DFT results

* the Ti adatom on Al-terminated Cmmm Al2Ti(001), ideal cut, lowest-energy termination, with the a axis shorter than b: r2SCAN meta-GGA (remark: this method missed its lab check on pure metals' adatoms; its lowest form is Ti on Al's site plus Al adatom; uses lower magnetic states in which it wasn't relaxed; this ideal face wouldn't be stable in equilibrium) migration energy along [100] 1.24 eV, activation energy for diffusion along [100] (formation + migration), stoichiometric crystal at 300 °C 2.03 eV, transition state energy ETS along [100] with the unreconstructed defect as the energy zero 0.28 eV, migration barrier across [100] 1.86 eV, Ea of diffusion ⊥ [100], formation energy included, stoichiometric crystal at 300 °C 2.64 eV, height of the saddle point above the unreconstructed defect for motion across [100] 0.90 eV
* amorphous Si3N4 with 4.3 NH2 and 4.3 NH per nm², reaction N-H* + SiH(NMe2)3 → N-Si(NMe2)3* + H2 (SiH(NMe2)3 = tris(dimethylamino)silane), 1.16 nm² cell: ωB97M-V//r²SCAN+rVV10 (remark: r2SCAN+rVV10 missed its lab check on barriers; its edge-sharing tetrahedra may be unusually reactive; one patch of a glass that a learned potential made; the adsorbed and transition states count from slightly different forms of the surface; the slab has a lower form) ΔE‡ (from the adsorbed state) 2.00 eV
* amorphous TiO2 with 4.1 OH per nm², tetrakis(dimethylamido)hafnium adsorbed, 1.46 nm² cell, gas at 10 Pa: transition-state theory on r²SCAN+rVV10 (remark: not checked against measurements; one patch of a glass that a learned potential made) log10 of the equilibrium fractional coverage by the intact molecule at 250 °C, ignoring reactions 0.0
* a free-standing (100) film of 6 cation layers cut from monoclinic (P21/c) Hf0.5Zr0.5O2, Hf and Zr in alternate planes, with 3 H2O taken up on each face per 27 Å² cell: r²SCAN+rVV10 (remark: not checked against measurements; some molecules are loosely bound and turn easily; sensitive to the arrangement of H; the k-mesh can miss a band edge) Eea relative to the bulk conduction-band edge (mean of both sides) 2.25 eV
* monoclinic HfO₂ [P2₁/c, No. 14], interstitial copper atom (Cuᵢ), net magnetization 1 μB (q = +2), 0 μB (q = +1): HSE06 hybrid DFT (remark: one vibration describes it poorly; the host also self-traps holes; such barriers missed their lab check, and real ones can be far lower) classical barrier to hole trapping by the defect in charge state +1, from configuration-coordinate curves 0.17 eV, hole capture barrier from Marcus theory (initial charge state +1) 0.08 eV
* α-cristobalite SiO2(101) with 4.9 single silanols per nm², etch step (*O)3SiF + PF5(g) → (*O)2SiF2 + *OPF4 (PF5 breaking the Si-O back bond), 1.63 nm² cell: r²SCAN+rVV10 ΔZPE‡ (relative to the adsorbed state) 0.02 eV, zero-point energy correction to the TS energy with respect to the isolated reactants 0.03 eV, ΔZPE for reactant adsorption 0.01 eV, zero-point term in the energy of reaction, referenced to the separated reactants 0.03 eV
* amorphous In-Zn mixed oxide with a molar In-to-Zn ratio of 5:1, In atom (neighbours O at 2.05, 2.23, 2.27 and 2.30 Å; nearest metal In at 3.10 Å; 1.74 Å from the defect) with the most spin in its sphere at an O vacancy (charge +1; the missing O was bonded to 3 In and 1 Zn; nearest metals In at 1.7 Å, Zn at 2.4 Å, In at 2.7 Å, In at 2.9 Å and In at 2.9 Å): HSE06 on r²SCAN geometries (remark: not checked against measurements; a learned potential made the glass; it may ionize in a larger cell; this method's Ga and In couplings were 30 to 70% too small in two measured radicals; the isotropic part lacks core polarization; this form is never the stable one in HSE06) ¹¹⁵In isotropic hyperfine coupling constant 4301 MHz, A_min(¹¹⁵In) (hyperfine principal value of smallest magnitude) 4244 MHz, ¹¹⁵In hyperfine coupling tensor principal component (intermediate in magnitude) 4249 MHz, A_max(¹¹⁵In) (hyperfine principal value of largest magnitude) 4412 MHz
* amorphous InGaZnO4 of low density (4.75 g/cm³), Zn atom (bonded to 4 O at 1.95 to 2.07 Å), defect-free, quenched sample 3: HSE06 on r²SCAN geometries (remark: such values missed their lab check; a learned potential made the glass) ⁶⁷Zn NQCC (C_Q) 19.1 MHz
* first transition state in the aqueous cleavage of the Si-Si bond of Si(SiH3)(OH)F-SiH3 (a cluster model of silicon) by OH⁻, 3 further explicit waters, etchant at 1 mol/L, associative path; at this point: Si-O forms and 2 H transfers: B3LYP-D4/C-PCM d(Si–Si) for the bond to the leaving group 2.352 Å, imaginary frequency magnitude 816 1/cm, forming Si–O bond distance 2.654 Å, ∠(forming bond, bond to LG) 77 deg
* single Cu atom adsorbed on the Cl-passivated Si(100)-2×1 surface with one Cl per dimer atom: r²SCAN+rVV10 (remark: this method missed its lab check on barriers; the adatom is metastable, as it's lower once it enters or rearranges the surface; may depend on the cell and k-mesh) activation energy for adatom hopping along the easiest direction 0.239 eV
* WSi₂ [I4/mmm, No. 139], tin atom occupying a silicon lattice site (Sn_Si): RPBE on r²SCAN geometries (remark: not checked against measurements; may not be converged with the cell's size) dissolution energy of Sn with elemental bulk Sn and Si as reference states 2.29 eV
* GaN, copper atom occupying a gallium lattice site (Cu_Ga), net magnetization 3 μB (q = +1), 2 μB (q = 0): DD-r²SCAN (remark: such values missed their lab check) emission FWHM at 0 K for electron capture in charge state +1 0.35 eV